Computed values

* PrSbTe (space group Pnma): PBE volume 31 Å³/atom
* LiMg3O5Sc (space group R3m): r²SCAN calculated band gap 2.7 eV
* I3PS (space group P2_1/m): optB86b-vdW net moment 0.0 μB/atom
* Ba3FeO4 (space group R-3c): r2SCAN+U largest atomic moment 3.17 μB, magnetisation 0.00 T, lead of parallel spins over the best other order -1 meV per magnetic atom
* LiPbRhTh (space group F-43m): r²SCAN density 11.11 g/cm³, energy above competing phases 90 meV/atom, cohesive energy 4.55 eV/atom
* Cl6CsKV2 (space group Pmmn): r2SCAN+rVV10 calculated band gap 2.6 eV
* CrGeO6W (space group P4_2nm): PBE density 7.16 g/cm³, energy above competing phases 62 meV/atom, cohesive energy 5.74 eV/atom
* Co2FeO4 (space group Fd-3m): r²SCAN net moment 0.0 μB/atom; vs measured: saturation moment per atom = 0.14 μB (spinel, 0 K)